Computed values

- Ca6In2O (Fm-3m), O 1s core level, reference: IrO2, in space group 136: DFT (r2SCAN) binding energy from the Fermi level 530.66 eV, binding energy shift 0.66 eV, initial state part of the shift -0.14 eV, screening part of the shift 0.81 eV
- PbAs2O6 (P-31m), at 300 K: DFT (r2SCAN) frequency below which heat is carried (50%) 129 cm-1, frequency below which heat is carried (90%) 357 cm-1